First-principles data

Within r2SCAN+rVV10, a free-standing (100) film of 6 cation layers cut from rutile (P42/mnm) TiO2 (2×2 cell, with 3 H2O taken up on each face per 54 Å² cell) (remark: not checked against measurements) is found to have an effective coordination number in cation layer 1 from the surface, averaged over both faces of 5.1, an effective coordination number in cation layer 2 from the surface, averaged over both faces of 5.8 and an effective coordination number in cation layer 3 from the surface, averaged over both faces of 5.9.